Simulation summary

Within r²SCAN+D3(BJ), a Sn-for-Se substitution in 2H-TaSe<sub>2</sub> (1 out of 16) is found to have a lattice parameter a of 3.416 Å, a unit-cell parameter c of 12.89 Å, an average nearest-neighbor distance at the 3-coordinate dopant site of 2.966 Å and a volume change per atom of -2.329 %. Within DFT (r2SCAN), neutral interstitial H in tetragonal Zn<sub>8</sub>Hf (I4/mmm, no. 139) (27-atom cell, Hf-rich growth conditions) is found to have an E<sub>f</sub> of 0.28 eV. Within HSE06+D3(BJ), neutral interstitial H in trigonal Ti<sub>2</sub>Hf<sub>3</sub>Se<sub>9</sub>Te (P3m1, no. 156) (supercell of 45 atoms) is found to have a DOS near E<sub>F</sub> (about ±0.4 eV) of 0.192 states/eV per atom. monoclinic Al<sub>2</sub>S<sub>3</sub> (C2/m, no. 12) was studied in rev-vdW-DF2 (remark: doubtful: it includes the strain energy of another functional's geometry), where its E<sub>f</sub> equals -1.21 eV per atom. In the lab, Al2S3 (P61) shows a formation enthalpy of -172.9 kcal/mol, or -1.5 eV/atom (298 K, combustion microbomb calorimetry). A neutral missing Al atom (4-fold site) in tetragonal Al<sub>3</sub>MgSr (I-4m2, no. 119) (supercell size: 45 atoms, reference: pure elements) was studied in hybrid DFT (HSE06) (remark: doubtful: it includes the strain energy of another functional's geometry), where its E<sub>f</sub> equals 2.17 eV. Within HSE06+D3(BJ), orthorhombic CuAsSe<sub>2</sub> (Pnma, no. 62) is found to have a theoretical bandgap energy of 0.96 eV. A neutral Ag-on-Sn antisite (site 2 of 3) in La2AgAu3Sn4 (P-4m2) (30-atom cell) was studied in DFT (r2SCAN), where its DOS near E<sub>F</sub> (about ±0.4 eV) equals 0.357 states/eV per atom. Cs2In2As2O (C2/m) was studied in DFT (PBEsol), where its B<sub>0</sub> equals 27 GPa.